monoclinic HfO$_2$ (space group P2$_1$/c), Sr substitutional on Hf paired with a Ta substitutional on Hf, charge -2, spin 1/2, about C1 symmetry, nucleus: Sr with 7 O at 2.28 to 2.47 Å, part of the defect, 3.32 Å from the atom with the most spin | DD-PBE0 on HSE06 geometries | ⁸⁷Sr quadrupolar coupling constant C$_Q$ 41.1 MHz | Voronoi spin population of the atom 0.001 electrons